First-principles data

In2AlP2As (I-4m2), at 1 GPa by HSE06 -> theoretical Eg^dir 1.815 eV
In2GaAlAs3P (Cm), +2% biaxial strain in the (001) plane, other dimensions held by DD-RSH-CAM -> theoretical Eg^dir 1.054 eV
Rb2NaGaI4 (P2/m), at 4 GPa by B3LYP -> theoretical Eg^dir 4.145 eV
KAlGe (P-6m2) by PBEsol -> theoretical Eg^dir 0.515 eV
PtZnGe4N4 (P42/mcm) by HSE06 -> theoretical Eg^dir 2.611 eV
MgSe (Pmmn) by M08-HX -> theoretical Eg^dir 5.537 eV [measured: MgSe (zinc blende, F-43m): band gap = 4.05 eV (300 K)]
LiSO3F (C2/m), +1.5% biaxial strain in the (001) plane by DD-RSH-CAM -> theoretical Eg^dir 12.04 eV
Zn3Se2Te (I-4m2) by LDA+SOC -> theoretical Eg^dir 0.620 eV
BeTe (P42/mnm), +2% uniaxial strain along [110] by r2SCAN -> theoretical Eg^dir 2.572 eV [measured: unstrained BeTe (F-43m): smallest direct gap = 4.1 eV (298 K)]
B3N2P (I-4m2) by GFN1-xTB (tight binding) -> theoretical Eg^dir 3.949 eV
GeSc2SeTe3 (R3m) by HSE06 (remark: doubtful) -> theoretical Eg^dir 0.972 eV
Ra2ZrSnO6 (Fm-3m), +1% biaxial strain in the (001) plane by PBEsol -> theoretical Eg^dir 3.706 eV
bct Si (I4/mmm) by SCC-DFTB (tight binding) -> theoretical Eg^dir 1.134 eV [measured: Si (Fd-3m): smallest direct gap = 3.38 eV (298 K, approximate, transition at zone centre, electromodulation reflectance)]
KAuS2 (P4/mbm) by PBEsol -> theoretical Eg^dir 1.408 eV
PbCdSSe (P63mc), at 1 GPa by RS-DDH -> theoretical Eg^dir 2.090 eV
In2ScGaN4 (R3m), on the lattice of Y2ScGaN4 by PBEsol -> theoretical Eg^dir 0.853 eV
Mg5CdO6 (P-3m1), on the lattice of Mg5ZnO6 by HSE06 -> theoretical Eg^dir 4.522 eV
Na2La4Ta2S11O (P1), at 1.5 GPa by PBEsol -> theoretical Eg^dir 1.361 eV
AgGa2AsTe2 (I-4m2) by HSE06 -> theoretical Eg^dir 0.685 eV
AgCuGa2Se4 (I-42m) by HISS+SOC -> theoretical Eg^dir 1.240 eV, reciprocal of the direction-averaged inverse hole effective mass 0.274 m_0
YAuTe2 (R-3m) by GW (G₀W₀@HSE06) -> theoretical Eg^dir 2.733 eV
W3Se2Te4 (P-6m2), -1.6% uniaxial strain along [0001] by HISS -> theoretical Eg^dir 0.561 eV
K2SnBr4 (C2/m) by evGW0@r²SCAN -> theoretical Eg^dir 4.366 eV
In3Ga4P4As3 (R3m), on the lattice of In3Al4P4As3 by HSE12s -> theoretical Eg^dir 0.863 eV
Ti2ZrNi4Sb4 (I-42m), +4.5% shear strain between [100] and [001] by LDA -> theoretical Eg^dir 1.002 eV
KHF2 (R-3m) by HSE06 -> theoretical Eg^dir 8.668 eV
Pb3SnSe4 (Cmmm) by M05-2X -> theoretical Eg^dir 2.405 eV
Ag2HgGeS4 (I-4) by HSE06 -> theoretical Eg^dir 1.576 eV
Ba4Tl3InSb4 (Cm) by HSE06 -> theoretical Eg^dir 1.285 eV
CaCO3 (C2/m) by HSE06 -> theoretical Eg^dir 6.364 eV
delafossite LaCuO2 (R-3m), +3% uniaxial strain along [11-20] by HSE06 -> theoretical Eg^dir 3.901 eV, elastic strain energy 6.142 meV/atom, uniaxial normal stress (compression negative) 3.603 GPa
CaNb2O6 (C2/m) by SCAN -> theoretical Eg^dir 4.090 eV